First-principles data

We ran B2GP-PLYP-D3(BJ)//ωB97X-D3(BJ) on gaseous NbH2 (name: niobium dihydride) (remark: not checked against measurements; not a one-electron transition, so may not be a spectrum's first strong band) and found that its first vertical ionization energy is 7.55 eV.
When an In atom (neighbours O at 2.07, 2.10, 2.16 and 2.17 Å; H at 1.78 Å; nearest metal Zn at 3.14 Å; 1.78 Å from the defect) at an O vacancy holding one H (charge +1; as H on metal; the missing O was bonded to 2 In, 1 Ga and 1 Zn; nearest metals In at 2.0 Å, Zn at 2.2 Å, In at 2.8 Å, Ga at 3.3 Å and Ga at 3.5 Å) in InGaZnO₄ (amorphous, quench rate = 270 K/ps) is calculated with r2SCAN (remark: such values missed their lab check, which had only other elements; a learned potential made the glass; includes a lasting rearrangement of the glass; the sign means little, as η is near 1), the indium-115 quadrupolar coupling C_Q is -242 MHz and the quadrupole asymmetry parameter η is 0.99.
We ran r2SCAN-D4//ωB97X-D3(BJ) on gaseous GaHEt2 (name: diethylhydridogallium) (remark: this method's mean absolute error is over its lab check's limit) and found that its first vertical ionization energy is 8.71 eV.
When an O atom (in C8H13HfO; bonded to C and Hf; accepting an H bond from O) of the adsorbed product of the step O-H* + Hf(MeCp)2Me(OMe) → O-Hf(MeCp)Me(OMe)* + MeCpH on (101) face of alpha-cristobalite SiO₂ carrying 4.9 hydroxyls per square nanometre as single silanols (surface coverage 0.61 nm⁻²) is calculated with r2SCAN+rVV10 (remark: the product may have lower forms), the O–C bond length is 1.41 angstrom, the O–Hf bond length is 1.94 angstrom, the H···acceptor distance of the hydrogen bond accepted from O is 1.71 angstrom and the vertical distance above the highest heavy atom of the adsorbate-free surface is 1.5 angstrom.
When the gas-phase protolysis transition state [MoCl₅···(CH₃)₂NNH₂]‡ leading to Mo(CH₃N(CH₃)NH)Cl₄ + HCl (on the doublet surface) is calculated with ωB97X-D3(BJ), the absolute frequency of the imaginary mode is 1042 1/cm, the Hirshfeld partial charge summed over the first reactant's atoms is -0.36 e and the net spin population on the first reactant fragment is 1.01.
We ran RPBE on rescaled r2SCAN geometries on an unsupported nanowire of diameter 1.26 nm with its axis along [110], made of WSi₂ (No. 139) (42 atoms per unit cell, composition W₁₄Si₂₈) (remark: functionals differ widely on its moments; its moments gain little, and may vanish with more k-points) and found that its max. site magnetic moment is 0.27 Bohr magnetons, its minimum local magnetic moment (negative if antiparallel to the largest) is -0.01 Bohr magnetons and its summed site magnetic moments Σm_i per 42-atom cell is 0.48 Bohr magnetons.
When the reaction (MeCp)* + O* → cyclo[C(CH2)CHCHCHCH]* + OH* on Rh(111) is calculated with rev-vdW-DF2 (remark: not checked against measurements), the reaction energy at infinite separation of the adsorbed species is -0.13 eV.
When Fe (No. 229) (under uniaxial tension along [111], all other stress components relaxed) is calculated with RPBE (remark: functionals differ widely for this metal), the Cauchy stress at 15% tensile strain is 19.4 GPa, the Cauchy stress at 17.5% tensile strain is 21.3 GPa, the Cauchy stress at 20% tensile strain is 22.7 GPa and the Cauchy stress at 22.5% tensile strain is 23.7 GPa.
We ran rev-vdW-DF2 on dissociation of adsorbed Al(CH₃)₂Cl into Al(CH₃)₂* and Cl* on Al-terminated RuAl(100) (remark: this method puts whole depositions too far uphill) and found that its reaction energy at infinite separation of the adsorbed species is 0.54 eV.
We ran HSE06 at r2SCAN's lattice on Al at the Zr position complexed with a H interstitial in monoclinic ZrO₂ (q = 0, point group C1) and found that its H–O bond length at the defect (72-site supercell, single k-point) is 0.967 angstrom, its r(H···O) (defect H to nearest acceptor it faces, 72-site cell, 1×1×1 k-mesh) is 2.147 angstrom and its average Al–O bond length (3 bonds of the defect Al, 72-site supercell, single k-point) is 1.908 angstrom.
When the reaction MoO(PhEt)* → MoO* + PhEt* on Mo(111) (PhEt: ethylbenzene) is calculated with harmonic transition-state theory on RPBE//rev-vdW-DF2, the decadic logarithm of the forward rate coefficient in s⁻¹ at 200 °C is 4.8, the decadic logarithm of the forward rate coefficient in s⁻¹ at 300 °C is 6.3, the decadic logarithm of the forward rate coefficient in s⁻¹ at 400 °C is 7.3 and the log10 of the backward rate constant in site⁻¹ s⁻¹ at 300 °C and unit coverages is 8.6.
When the acid hydrolysis of the Si–Cl bond in Si(SiH₃)₃–Cl (a cluster model of halogen-etched silicon) by H₃O⁺ in aqueous solution (3 additional explicit water molecules, 1 M etchant, associative mechanism) is calculated with r2SCAN-D4/SMD//B3LYP-D4 (remark: this method missed its lab check; in ωB97M-V/SMD it lies below a neighboring minimum, so is no barrier from that side; probably too high, as the hydronium must stay beside the bond), the activation free energy from the separated reactants to the first transition state (Si–O bond formation) at 25 °C is 63.2 kJ mol⁻¹.